Computed values

pristine NiAl (110) facet, Cr atom (bonded to 6 C) of intact adsorbed Cr(CO)6, surface coverage 1.08 nm⁻² by RPBE ΔSCF on r2SCAN+rVV10 geometries (remark: not checked against measurements; at best metastable, as a reacted form is lower; less sure for a transition metal in a compound) => core-level Cr 2p3/2 binding-energy shift (relative to Cr bonded to 6 C in gaseous Cr(CO)6, after adding the adsorbate-free surface's work function) -2.01 eV
bare RuAl(110), Cr atom (bonded to 6 C, and to 2 Al of the surface) of intact adsorbed Cr(CO)6, coverage 1.00 per nm² by r2SCAN ΔSCF on r2SCAN+rVV10 geometries (remark: not checked against measurements; at best metastable, as a reacted form is lower; less sure for a transition metal in a compound) => core-level Cr 2p3/2 binding-energy shift (relative to Cr bonded to 6 C in gaseous Cr(CO)6, after adding the adsorbate-free surface's work function) -2.96 eV, initial-state part of the Cr 2p3/2 shift (relative to Cr bonded to 6 C in gaseous Cr(CO)6, after adding the adsorbate-free surface's work function) -0.27 eV, final-state (screening) part of the Cr 2p3/2 shift (relative to Cr bonded to 6 C in gaseous Cr(CO)6, after adding the adsorbate-free surface's work function) -2.69 eV